{"compound": "alpha-quartz silicon dioxide", "system": "sulfur substituting for oxygen complexed with a silicon vacancy (S_O–V_Si), in its lowest form at each charge", "method": "DFT-HSE06", "remark": "not checked against measurements", "defect relaxation volume in charge state +2 at EF = E_VBM [Å^3]": -13.6, "relaxation volume (charge state +2, electron reservoir at the CBM) [Å^3]": 20.0, "linear strain dependence of the formation energy under in-plane biaxial tension on (001), defect charge +2, Fermi level pinned at the valence band edge [meV/%]": 46, "minimum ∂E_form/∂ε over orientations, uniaxial tension along [100] with lateral relaxation, charge state +2, Fermi level at Ev [meV/%]": -10, "maximum strain derivative of the defect formation energy over orientations, uniaxial tension along [100], charge state +2, Fermi level at the VBM [meV/%]": 70}
{"compound": "4H-carborundum", "system": "phosphorus substituting for silicon complexed with vanadium substituting for silicon, in its lowest form at each charge", "method": "DFT-HSE06", "remark": "not checked against measurements", "relaxation volume in charge state 0 [Å^3]": 3.2, "rate of change of formation energy with (001) in-plane biaxial tensile strain at charge 0 [meV/%]": -123, "lowest slope of formation energy vs. tensile strain among defect orientations, uniaxial stress along [100], charge 0 [meV/%]": -65, "dE_f/dε for uniaxial stress ∥ [100] (ε > 0 in tension, q = 0, max. over orientations) [meV/%]": -37}
{"compound": "m-hafnium dioxide", "system": "strontium substituting for hafnium complexed with copper in an interstitial position (Sr_Hf–Cuᵢ), in its lowest form at each charge", "method": "DFT-HSE06", "remark": "not checked against measurements", "defect relaxation volume in charge state +1 at EF = E_VBM [Å^3]": 20.0, "relaxation volume (charge state +1, electron reservoir at the CBM) [Å^3]": 20.1, "linear strain dependence of the formation energy under in-plane biaxial tension on (001), defect charge +1, Fermi level pinned at the valence band edge [meV/%]": -392, "rate of change of formation energy with axial tensile strain, stress applied along [100] only, charge +1, electron chemical potential at the valence band maximum [meV/%]": -193}
{"compound": "elemental silicon (Si)", "system": "zinc on a lattice site complexed with nickel in an interstitial position (Zn_Si–Niᵢ), in its lowest form at each charge", "method": "DFT-HSE06", "remark": "the spin is unsure", "relaxation volume in charge state 0 [Å^3]": 6.0, "rate of change of formation energy with (001) in-plane biaxial tensile strain at charge 0 [meV/%]": -46, "lowest slope of formation energy vs. tensile strain among defect orientations, uniaxial stress along [110], charge 0 [meV/%]": -52, "dE_f/dε for uniaxial stress ∥ [110] (ε > 0 in tension, q = 0, max. over orientations) [meV/%]": 9}